First-principles data

Boltzmann equation in r²SCAN+D4, with Se's mass set to 32.1 predicts that 2H-MoSe2 (P63/mmc) (temperature: 300, mass of: Se, mass: 32.1) has a Tr(κph)/3 at room temperature from the phonon Boltzmann equation at the r2SCAN level, with one atomic species assigned a different mass of 59.21 W m-1 K-1, a largest eigenvalue of κ_lat (r2SCAN, phonon BTE, T = 300 K, one element's mass altered) of 87.43 W m-1 K-1, a lattice thermal conductivity along the least conductive direction at room temperature (BTE, r2SCAN, one element's atomic mass modified) of 2.79 W m-1 K-1, a ratio of κph along the most conductive direction to that along the least conductive at room temperature with one element assigned a different mass (Boltzmann transport, r²SCAN meta-GGA) of 31.38, a κ_lat (avg., isotopically pure, 300 K, r2SCAN-BTE, mass of one element modified) of 73.16 W m-1 K-1 and a mean phonon Γ/ω at room temperature (r2SCAN BTE, atomic mass of one species altered) of 0.22 %.